Compound  System  Method  Minimum Sc-Mo distance [Å]  Sc solute Bader net charge [e]  Extra boundary-normal displacement of the grains compared with the clean boundary (positive = expansion) [Å]
Sc-doped Σ5 (310)[001] symmetric tilt grain boundary in bcc Mo  solute in place of Mo, solute density per area 3.19 nm⁻²  r2SCAN  2.71  1.38  0.11